transition-state theory on r2SCAN+rVV10 predicts that the reaction OH* + AcOH → OAc* + H2O (AcOH = acetic acid) on amorphous Ta2O5 with 4.7 OH per nm² (1.27 nm² cell, gas at 10 Pa) (remark: this method missed its lab check on sticking probabilities; an approximate top, which may be no true saddle; an upper limit; one patch of a glass that a learned potential made; the slab has a lower form; with estimated vibrations) has a log10 of the site-normalized net reaction rate in s⁻¹ at 150 °C, with competing channels neglected of 2.8, a log10 of the site-normalized net reaction rate in s⁻¹ at 250 °C, with competing channels neglected of 4.4, a log10 of the site-normalized net reaction rate in s⁻¹ at 350 °C, with competing channels neglected of 4.4 and a log10 of the site-normalized net reaction rate in s⁻¹ at 450 °C, with competing channels neglected of 4.4.

harmonic transition-state theory on r2SCAN+rVV10//rev-vdW-DF2 gives the reaction Ti(N(CH3)2)2Cl* + AlH3Cl* → TiH(N(CH3)2)2Cl* + AlH2Cl* on Al-terminated γ-TiAl(110) (remark: the same calculation in rev-vdW-DF2 missed its lab check on barriers; a bond is so stretched that an adsorbate may be little more than its pieces; the slab's lower magnetic state isn't used) a lg(kf/s⁻¹) at 200 °C, site-normalised, unit coverages of 9.3, a lg(kf/s⁻¹) at 300 °C, site-normalised, unit coverages of 10.0, a lg(kf/s⁻¹) at 400 °C, site-normalised, unit coverages of 10.4 and a log10 of the reverse rate coefficient in s⁻¹ per surface site at 300 °C, for unit coverages of the reacting species of 8.6.

GGA-PBEsol gives Cl randomly substituted for N in NTa2 (P-3m1, No. 164) (concentration 9% on the nitrogen sublattice, 3.0 per 100 sites overall) (remark: many defects may have changed form on relaxing) a N(EF) of 0.43 states/(eV atom).

ωB97M-V//ωB97X-D3(BJ) gives the gas-phase dissociation Zr(NEtMe)2⁺ (rearranged) → Zr(NEtMe)⁺ (rearranged) + NEtMe (remark: not checked against measurements) an energy of dissociation at 0 K of 4.38 eV.

r²SCAN predicts that a Ga atom (with a share of the trapped electrons; neighbours O at 1.86, 1.91 and 2.17 Å; nearest metal Ga at 2.53 Å; 2.53 Å from the defect) at interstitial H (charge -1; as a hydroxyl; nearest metals Zn at 2.4 Å, Zn at 2.5 Å, Ga at 2.5 Å, Zn at 2.9 Å and Zn at 3.1 Å) in amorphous InGaZnO4 generated with a cooling rate of 270 K/ps (remark: a learned potential made the glass; metals trap two of the electrons, and in HSE06 such forms are almost never as stable as charge +1) has a gain ΔNs in sphere-integrated s-state occupation, referenced to the same atom in the defect-free system of 0.17.

r2SCAN-D4//ωB97X-D3(BJ) predicts that the reaction of TiF4 with SiHCl3 to form Ti(SiCl3)F3 and HF in the gas phase (remark: not checked against measurements; the saddle lies below the separated products) has an enthalpy barrier at 298 K with respect to the free reactants on the singlet potential energy surface of 199.0 kJ mol⁻¹.

r2SCAN+rVV10 gives manganese-doped Hf0.5Zr0.5O2, monoclinic P21/c polymorph, 3.12% cation-site substitution, 1.56% of O sites vacant as compensation (unstressed, disorder represented by a single Zr16Hf15MnO63 quasirandom cell) an effective CN of O of 3.4 and a mean interatomic distance from O to its bonded neighbors of 2.133 Å.

unimolecular rate theory on PBE0-D3(BJ) gives gaseous AlClF2 (10 Pa in 100 Pa of N2) (remark: the same calculation in ωB97M-V missed its lab check on main-group rates) a log10 of the upper limit to the total single-step unimolecular decomposition rate in s⁻¹ at 100 °C of -51.7, a log10 of the upper limit to the total single-step unimolecular decomposition rate in s⁻¹ at 200 °C of -38.1, a log10 of the upper limit to the total single-step unimolecular decomposition rate in s⁻¹ at 300 °C of -29.3 and a log10 of the upper limit to the total single-step unimolecular decomposition rate in s⁻¹ at 400 °C of -23.1.

ωB97X-D3(BJ) predicts that gaseous Hf(OEt)3⁺ (singlet, cation of: triethoxohafnium) has an energy of zero-point vibrations of 5.787 eV.

harmonic transition-state theory on RPBE//rev-vdW-DF2 gives hydrogen abstraction from HCOOH* by hfac* yielding HCOO* and Hhfac* on the (111) face of iridium (Hhfac: hexafluoroacetylacetone (enol), hfac: hexafluoroacetylacetonate) a log10 of the reverse rate coefficient in s⁻¹ per surface site at 300 °C, for unit coverages of the reacting species of 10.1.

ωB97X-D3(BJ) predicts that gaseous BMe(NMe2)2 (name: bis(dimethylamino)(methyl)borane) has a r(B-C) (center to ligand) of 1.596 Å, a r(B-N) (center to ligand) of 1.432 Å, a smallest C–B–N bond angle of 119 degrees, a max. bond angle C-B-N of 121 degrees and a N–B–N valence angle of 120 degrees.

optB88-vdW//rev-vdW-DF2 predicts that the step SiH4* + F* → SiH3* + HF* on Mo(110) with a preadsorbed F coverage of 7.1 nm⁻² (periodic surface cell of 1.12 square nanometres) (remark: not checked against measurements; the layer rearranges into a higher form than its reference, and a lower one may exist; an adsorbed state may be short-lived; it may split as it lands) has a reaction energy with each species adsorbed separately of 0.92 eV.